Formula  Space group  Case  Method  Result
(010) TiMo surface  Cmmm, orthorhombic  11.6-Å-thick slab  r²SCAN  electronic DOS in a window of about ±0.2 eV centered on the Fermi energy 1.159 states/eV per atom
L1₀-ordered AgAu  -  -  RPBE  electronic DOS in a window of about ±0.2 eV centered on the Fermi energy 0.257 states/eV per atom; mean magnitude of the group velocity on the Fermi surface 11.26 10⁵ m/s